{"formula": "K₂BaNpO₅ (potassium barium neptunium oxide)", "sg": "Immm, no. 71", "xc": "r2SCAN shifted to the HSE06 gap", "refractive index at 589 nm (along a)": 1.85, "refractive index at 589 nm (along b)": 1.91, "refractive index at 589 nm (along c)": 1.85}